Crystal; Symmetry; Case; Functional; Remark; ΔE_f [eV]
Sn2Ge5Si; Pm; neutral Ge vacancy (site 5 of 5), 32-atom cell, from the pure elements; SOGGA; doubtful: it includes the strain energy of another functional's geometry; 2.05